Computed values

When N on O's site next to a vacancy of O in hexagonal La2O3 (P-3m1) (charge 0, spin 1/2, on the O site with 6 La at a mean 2.73 Å and the O site with 4 La at a mean 2.39 Å, about Cs symmetry, nucleus: La with 6 O at 2.30 to 2.73 Å, with the most spin) is calculated with HSE (remark: the isotropic part lacks core polarization), the isotropic hyperfine constant a_iso of ¹³⁹La is 140 MHz and the lanthanum-139 axial hyperfine parameter b (with A∥ = a + 2b) is 23.5 MHz.
We ran r2SCAN on HSE06 geometries on a nearest-neighbor Mg(Al)–La(Al) pair in alpha-aluminum(III) oxide (charge 0, spin 1/2, about C1 symmetry, nucleus: La with 10 O at 2.14 to 3.01 Å, part of the defect, 4.1 Å from the atom with the most spin) (remark: the isotropic part lacks core polarization) and found that its isotropic hyperfine constant a_iso of ¹³⁹La is 64.1 MHz and its lanthanum-139 axial hyperfine parameter b (with A∥ = a + 2b) is 66.5 MHz.
We ran DD-PBE0 on HSE06 geometries on a nearest-neighbor La(Hf)–C(O) pair in monoclinic hafnium(IV) oxide (P2_1/c) (charge 0, spin 1/2, on the O site with 4 Hf at a mean 2.20 Å, about C1 symmetry, nucleus: La with 6 O at 2.24 to 2.45 Å and 1 C at 2.56 Å, part of the defect, 2.56 Å from the atom with the most spin) (remark: the isotropic part lacks core polarization) and found that its isotropic hyperfine constant a_iso of ¹³⁹La is 4.46 MHz and its lanthanum-139 axial hyperfine parameter b (with A∥ = a + 2b) is 18.8 MHz.